Computed values

compound  space group  functional  remark  elastic constant C44 [GPa]  Poisson's ratio ν_H in the Hill approximation  polycrystalline longitudinal sound velocity [km s⁻¹]  isotropic aggregate V_S [km s⁻¹]  θ_D^el [K]
Ge3 La3 Sc1  P-6m2, no. 187  PET-OMAD-S (machine-learned potential)  doubtful: it relaxed to a cell whose proportions differ from the given one's by over 8%  32.59  0.319  3.784  1.951  216.9